Computed values

Compound & Symmetry & System & Theory & Result \\
\hline
Nb$_{5}$Te & Cmmm & - & PET-OMat-S (machine-learned potential) & bulk modulus K 157 GPa \\
Tl$_{2}$HgBr$_{4}$ & C2/m & (100) face, thickness t = 11.8 Å & HSE & computed lowest direct bandgap 2.853 eV \\